Computed values

formula, symmetry, method, Hill-averaged shear modulus GH [GPa], Hill-averaged Young's modulus [GPa], elastic stiffness coefficient c11 [GPa], elastic stiffness coefficient c12 [GPa], elastic stiffness coefficient c44 [GPa], Voigt-Reuss-Hill Poisson ratio ν_VRH
NiAg7, "Fm-3m, #225", SevenNet-l3i5 (machine-learned potential), 31.68, 86.90, 135.9, 101.1, 47.29, 0.371